Task: estimate the DFT (r2SCAN) result for Ba₆Se₃TeS₂ in C2/m (remark: doubtful).
Answer: harmonic mean of the directional hole effective masses 0.571 m_0

Q: What does DFT (PBEsol) give for ScPdAg in P63/mmc?
A: The calculated electronic band gap is 0.00 eV.

Task: estimate the r2SCAN+D3(BJ) result for Zn₄Ag₂Au₄SrBa in C2/m.
Answer: heat of formation -0.42 eV/atom

Task: estimate the DFT (PBEsol) result for Cd₃ZnBa₈ in C2/m.
Answer: V/N 42.7 A^3/atom

Task: estimate the DFT (PBEsol) result for Lu₂BaO₄ in Fd3̄m.
Answer: V/N 16.5 A^3/atom

Q: What does sX-LDA give for LuYSi₂O₇ in C2?
A: The calculated smallest direct gap is 6.228 eV.

Task: estimate the EV93 result for Cu₂Sr₂SSeF₂ in P4mm (remark: doubtful).
Answer: harmonic mean of the directional hole effective masses 0.979 m_0

Task: estimate the DFT-LDA result for Cd4MgSe4Te in Imm2.
Answer: electron effective mass m* 0.06 m_0

Task: estimate the hybrid DFT (HSE06) result for ScAlN2 in P4/nmm.
Answer: calculated electronic band gap 1.29 eV

Task: estimate the DFT (PBEsol) result for NiPdAg₃ in P2/m.
Answer: V/N 14.9 A^3/atom

Q: What does DFT-LDA give for Al₈Au₃Ni in Pm3̄m?
A: The V/N is 16.9 A^3/atom.

Q: What does DFT (PBEsol) give for VTa2 in I4/mmm?
A: The phonon-limited in-plane resistivity ρab at 300 K is 20.30 uOhm cm, the phonon-induced electrical resistivity in the c direction at 300 K is 29.80 uOhm cm, the dimensionless electron–phonon coupling λel-ph is 1.067 and the conduction-electron mean free path at 300 K is 2.317 nm.